DFT results

- Cu [Fm-3m, #225], unsupported (110) film with a thickness of 0.88 nm, made, 7-layer slab at 300 K, current in the [1-10] direction: RPBE on rescaled r²SCAN geometries (remark: not checked against measurements) ballistic conductance per width (Fermi level shifted by -0.2 eV) 13.5 G₀/nm, ballistic conductance per width (Fermi level shifted by -0.1 eV) 13.2 G₀/nm, ballistic conductance per width (Fermi level shifted by +0.1 eV) 13.7 G₀/nm, ballistic conductance per width (Fermi level shifted by +0.2 eV) 13.6 G₀/nm
- the transition state of the gas-phase oxidative addition RhCl(CO) + CH3OH → RhH(CH3O)Cl(CO), triplet path: ωB97X-D3(BJ) O-H distance (breaking bond) 1.49 Å, O-H Mayer bond order (breaking bond) 0.30, Rh-O distance (forming bond) 2.02 Å, Rh-O Mayer bond order (forming bond) 0.51, Rh-H distance (forming bond) 1.60 Å, Rh-H Mayer bond order (forming bond) 0.62
- B-Ta2O5, Si_O center, 4e site, 2-fold Ta coordination, ⟨d⟩ = 1.91 Å: DD-RSH-CAM distance from the Si atom to its nearest neighbour, O (charge +6) 1.73 Å, displacement of the Si atom from the lattice site (charge +6) 1.97 Å, distance from the Si atom to its nearest neighbour, O (charge +2) 1.68 Å, displacement of the Si atom from the lattice site (charge +2) 2.01 Å, distance from the Si atom to its nearest neighbour, O (charge +1) 1.68 Å, displacement of the Si atom from the lattice site (charge +1) 2.00 Å
- α-cristobalite SiO2(101) surface with 4.9 single silanols/nm², etch step (*O)3Si(NH2) + H2O(g) → (*O)2Si(NH2)(OH) + *OH (H2O breaking the Si-O back bond), periodic slab with a lateral area of 1.63 nm²: HSE06-D3(BJ)//r²SCAN+rVV10 with a ωB97M-V cluster correction (remark: r2SCAN+rVV10 missed its lab check on barriers) activation barrier (from the adsorbed state) 1.61 eV, transition-state energy (relative to the separated reactants) 1.08 eV, reverse barrier 0.53 eV